{"formula": "ZrPtS2Se2", "case": "2D slab, +0.75% biaxial strain in its plane", "xc": "r2SCAN", "calculated minimum direct band gap [eV]": 1.290}
{"formula": "ordered Ga0.6Al0.4As0.8Sb0.2", "sg": "R3m, rhombohedral", "case": "+1.6% biaxial strain in the (0001) plane", "xc": "GFN1-xTB (tight binding)", "cell volume per atom [Å3/atom]": 24.5}
{"formula": "HfNbGe2Si2", "sg": "C2, monoclinic", "xc": "PBE", "mean bond length between the Nb site and its 10 nearest neighbours [Å]": 2.817}
{"formula": "ordered Hf0.25Ti0.75Se2", "sg": "Cm, monoclinic", "xc": "SevenNet-l3i5 (machine-learned potential)", "lowest zone-center optical phonon frequency (negative if imaginary) [cm-1]": -36.27}
{"formula": "FeNiGe", "sg": "P6_3/mmc, hexagonal", "case": "+2.4% biaxial strain in the (11-20) plane, other dimensions held", "xc": "LDA", "calculated band gap [eV]": 0.00}
{"formula": "ordered InTe0.5Se0.25S0.25", "sg": "Fmm2, orthorhombic", "case": "+1% biaxial strain in the (010) plane", "xc": "PBEsol", "cell volume per atom [Å3/atom]": 28.5}
{"formula": "Ti2HfCN2", "sg": "Immm, orthorhombic", "xc": "PET-OMat-S (machine-learned potential)", "remark": "without LO-TO splitting", "highest optical phonon frequency at Γ [cm-1]": 671}
{"formula": "NaTaS3", "sg": "Cc, monoclinic", "case": "at 2 GPa", "xc": "PBEsol", "calculated minimum direct band gap [eV]": 0.223}
{"formula": "Tl3NbSe4", "sg": "I-43m, cubic", "xc": "PBEsol", "cell volume per atom [Å3/atom]": 29.5}
{"formula": "WPtS2Se2", "case": "2D slab", "xc": "r2SCAN", "mean density of states in a window of roughly ±0.2 eV centred on EF [states/eV per atom]": 0.467}
{"formula": "chalcopyrite CuGaSe2", "sg": "I-42d", "case": "at 2 GPa", "xc": "PET-OMat-S (machine-learned potential)", "lowest zone-center optical phonon frequency (negative if imaginary) [cm-1]": 56.39}
{"formula": "Al2GaP2As", "sg": "Imm2, orthorhombic", "xc": "PBEsol", "calculated band gap [eV]": 1.32}